First-principles data

| compound | case | theory | remark | result |
|---|---|---|---|---|
| O vacancy in amorphous HfO2 stack with TiN(001) electrodes and 5.2 extra O per nm² | in a-HfO2, 8.0 Å from the outermost atomic plane of the electrode at interface 2, coordinated by 4 Hf, 8.6×10¹³ cm⁻² | hybrid DFT (HSE06) | one site in one model; only metastable here; includes a wider rearrangement of the stack; not checked against measurements | defect formation energy at the electrode Fermi level, referenced to O2 molecules 4.84 eV; gettering energy of this site's O into the electrode on an inner N site, the N moving towards the interface or into it (negative if exothermic) 5.51 eV; ΔE(O: this site → nearer interface), negative if favorable 3.34 eV |
| substitutional Al_N in a TiN(111)/o-Hf0.5Zr0.5O2/TiN(111) stack | electrode plane in contact with the oxide, interface 1, first shell of 6 Ti, defect coverage 6.3×10¹³ cm⁻² | DFT (r2SCAN) | one site in one model; the defect moves or rebonds away from this site; includes another atom's leaving its site; includes a wider rearrangement of the stack; far spins add noise; not checked against measurements | formation energy at the electrode's Fermi level (against fcc Al and N2 molecules) 5.77 eV |
| O vacancy in an m-HfO2(010) stack contacted on both sides by Mo(110) electrodes | in monoclinic HfO2, 4.0 Å from the outermost electrode layer at interface 1, site with 4 Hf nearest neighbours, areal density 9.4×10¹³ cm⁻² | DFT (r2SCAN) | one site in one model; not checked against measurements | defect formation energy at the electrode Fermi level, referenced to O2 molecules 6.63 eV; reaction energy for O scavenging from this site by the electrode, interstitial incorporation in its interior (negative = exothermic) 5.85 eV; ΔE(O: this site → nearer interface), negative if favorable 1.94 eV |
| H on O's site in a stack of amorphous Al2O3 between W(110) electrodes with 6.2 more O per nm² | 1.5 Å from the electrode's outer plane at interface 1, at a site bonded to 1 Al + 3 W, 8.8×10¹³ per cm² | hybrid DFT (HSE06) | one site in one model; the defect moves or rebonds away from this site; not checked against measurements | defect formation energy, E_F set by the metal electrode, μ from the total energies of the H2 and O2 molecules 3.72 eV |
| H interstitial in an amorphous Ta2O5 stack sandwiched between TiN(001) electrodes, with 5.2 more O atoms per nm² | N = 8.6×10¹³ cm⁻², 2.4 Å from the electrode's outermost plane at interface 1 | hybrid DFT (HSE06) | one site in one model; not checked against measurements | defect formation energy at the electrode Fermi level, referenced to H2 molecules -0.33 eV |
| N_O in the Mo(110)/a-Al2O3/Mo(110) stack with 6.2 excess O per nm² | 1.0 angstrom from the electrode's outer atomic plane at interface no. 1, bonding partners 1 Al and 3 Mo, 8.9×10¹³ per square centimetre | LAK | one site in one model; the defect moves or rebonds away from this site; includes a wider rearrangement of the stack; not checked against measurements | defect formation energy, E_F set by the metal electrode, μ from the total energies of the N2 and O2 molecules 2.38 eV |
| Si-for-Hf substitution in a metal-insulator-metal structure of monoclinic HfO2(010) with W(110) contacts and 5.6 nm⁻² of excess O | distance 2.0 Å to the electrode's outermost atomic plane, interface 1, bonds to 6 O, 9.4×10¹³ cm⁻² | DFT (r2SCAN) | one site in one model; includes another atom's leaving its site; includes a wider rearrangement of the stack; not checked against measurements | formation energy E_f with E_F set by the electrode (Si and hcp Hf references) 3.22 eV |
| La replacing Ti in the TiN(001)/m-ZrO2(010)/TiN(001) stack with 5.5 additional O per square nanometre | electrode plane in contact with the oxide, interface 1, first shell of 5 N + 1 O, defect coverage 9.2×10¹³ cm⁻² | DFT-PBEsol | one site in one model; not checked against measurements | ΔE_form (Fermi level of the electrode, dhcp La and hcp Ti reference phases) 0.86 eV |
| H at O's lattice site in an m-HfO2(010) stack between Pt(111) electrodes | 1.7 angstrom from the electrode's outer atomic plane at interface no. 1, bonding partners 2 Hf and 1 Pt, 9.4×10¹³ per square centimetre | DFT-PBEsol | one site in one model; not checked against measurements | defect formation energy, E_F set by the metal electrode, μ from the total energies of the H2 and O2 molecules 2.17 eV |
| an O vacancy in a stack of monoclinic HfO2(001) between Ti3AlC(001) electrodes | 7.4 Å from the electrode's outer plane at interface 1, in the monoclinic HfO2, at a site bonded to 3 Hf, 7.5×10¹³ per cm² | DFT (r2SCAN) | one site in one model; not checked against measurements | defect formation energy at the electrode Fermi level, referenced to O2 molecules 6.82 eV; reaction energy for O scavenging from this site by the electrode, interstitial incorporation in its interior (negative = exothermic) 2.66 eV; reaction energy for O scavenging from this site by an existing C vacancy in the electrode (negative = exothermic) 1.19 eV; ΔE(O: this site → nearer interface), negative if favorable 1.24 eV |
| interstitial H in a stack of orthorhombic Hf0.5Zr0.5O2 between W(001) electrodes with 6.0 more O per nm² | in the outermost electrode plane at interface 1, 7.5×10¹³ cm⁻² | DFT (r2SCAN) | one site in one model; not checked against measurements | defect formation energy at the electrode Fermi level, referenced to H2 molecules -0.31 eV |
| Si on Hf's site in a stack of amorphous HfO2 between TaN(001) electrodes with 4.8 more O per nm² | 3.0 angstrom from the electrode's outer atomic plane at interface no. 1, bonding partners 1 N and 6 O, 8.0×10¹³ per square centimetre | DFT-PBEsol | one site in one model; includes a wider rearrangement of the stack; not checked against measurements | formation energy E_f with E_F set by the electrode (Si and hcp Hf references) 3.06 eV |
| N on O's site in a stack of amorphous SiO2 between TaN(001) electrodes with 4.0 more O per nm² | 2.3 Å from the electrode's outer plane at interface 1, at a site bonded to 1 Si + 1 Ta, 8.0×10¹³ per cm² | hybrid DFT (HSE06) | one site in one model; not checked against measurements | defect formation energy, E_F set by the metal electrode, μ from the total energies of the N2 and O2 molecules 2.96 eV |
| N on O's site in a stack of amorphous SiO2 between Ru(0001) electrodes with 1.1 more O per nm² | 1.2 Å from the electrode's outer plane at interface 1, at a site bonded to 1 Ru + 1 Si, 10.5×10¹³ per cm² | DFT-PBEsol | one site in one model; the defect moves or rebonds away from this site; not checked against measurements | defect formation energy, E_F set by the metal electrode, μ from the total energies of the N2 and O2 molecules 1.83 eV |
| W on Si's site in a stack of amorphous SiO2 between W(110) electrodes with 1.8 more O per nm² | distance 2.2 Å to the electrode's outermost atomic plane, interface 1, bonds to 4 O, 8.8×10¹³ cm⁻² | hybrid DFT (HSE06) | one site in one model; the defect moves or rebonds away from this site; includes another atom's leaving its site; includes a wider rearrangement of the stack; a hybrid's energy for a metal is a doubtful reference; not checked against measurements | formation energy at the electrode's Fermi level (against bcc W and Si) 2.96 eV |
| oxygen interstitial in an amorphous Al2O3 capacitor stack with TiN(001) electrodes and 5.2 additional O atoms per nm² | electrode side of interface 1, 3.2 Å from the interface, 8.6×10¹³ /cm² | hybrid DFT (HSE06) | one site in one model; not checked against measurements | defect formation energy at the electrode Fermi level, referenced to O2 molecules 1.74 eV |
| substitutional N at the O site in an amorphous SiO2 stack between TiN(001) electrodes with 1.7 extra O/nm² | in a-SiO2, 9.7 Å from the outermost atomic plane of the electrode at interface 1, coordinated by 2 Si, 8.6×10¹³ cm⁻² | LAK | one site in one model; a lone defect's would differ; not checked against measurements | defect formation energy, E_F set by the metal electrode, μ from the total energies of the N2 and O2 molecules 4.55 eV |
| Al on Hf's site in a stack of monoclinic HfO2(001) between TaC(001) electrodes | 2.2 Å from the electrode's outer plane at interface 1, at a site bonded to 1 C + 5 O, 7.5×10¹³ per cm² | DFT (r2SCAN) | one site in one model; not checked against measurements | defect formation energy with E_F at the electrode's Fermi level, referenced to bulk fcc Al and hcp Hf 1.39 eV |
| La on Al's site in a stack of amorphous Al2O3 between TaN(001) electrodes with 4.8 more O per nm² | 2.6 Å from the electrode's outer plane at interface 1, at a site bonded to 4 O, 8.0×10¹³ per cm² | DFT-PBEsol | one site in one model; includes a wider rearrangement of the stack; not checked against measurements | formation energy at the electrode's Fermi level (against double hcp La and fcc Al) -1.28 eV |